Calculated properties

At the DFT-LDA level, BeP2(001) in P41212 (17.0 Å thick film) shows a computed band gap of 1.19 eV.